When trigonal Ga₂CrTe₄ (P3̄m1, #164) is calculated with r²SCAN + spin-orbit coupling, the magnetic anisotropy field is 8.4 T.
We ran r²SCAN + spin-orbit coupling on rhombohedral Ti₂Se₃ (R3̄c, #167) and found that its magnetic anisotropy field is 1.6 T.